Computed values

[GGA-PBEsol] Hf2CoN (Cmcm), -1.6% uniaxial strain along [010]: computed electronic band gap = 0.0 eV
[DD-RSH-CAM] rhombohedral BiScO3 (bismuth scandate) (R3c, no. 161), same cell size and shape as BiGaO3: computed electronic band gap = 4.7 eV
[GGA-PBEsol] RbCdSbCl6 (P312): computed electronic band gap = 3.4 eV
[HSE06] tetragonal YbPd2Si2 (I4/mmm, no. 139), same cell size and shape as YbNi2Si2: computed electronic band gap = 0.0 eV [measured: unstrained YbPd2Si2 (ThCr2Si2 type, I4/mmm): band gap 0 eV (a metal, no gap)]
[HSE06] AgAlS2 (P3m1), +2.25% shear strain between [0001] and [11-20]: computed electronic band gap = 2.9 eV [measured: unstrained AgAlS2 (chalcopyrite, I-42d): band gap 3.13 eV]
[LDA] Ba2InRh3O8 (R3m): computed electronic band gap = 1.1 eV
[WC] Zn2HfTiO6 (R3): computed electronic band gap = 3.1 eV
[HISS] Ti2Mo2C3 (C2/m), on the lattice of Ti2Cr2C3: computed electronic band gap = 0.0 eV